DFT results

Compound; Case; Method; Remark; ω_harm (intensity-weighted mean) [cm-1]
hydroxyl-terminated monoclinic HfO2(-111) with 2.3 terminal and 2.3 bridged OH per nm²; "band of the bend of OH bonded to two Hf (the 3rd highest in wavenumber of 5 such; 2 modes per cell) at the reacting site before the step O-H* + RuCp2 → O-Ru(C5H5)* + CpH, 1.3 nm² surface cell"; DFT (PBEsol); such values missed their lab check in r2SCAN+rVV10; 807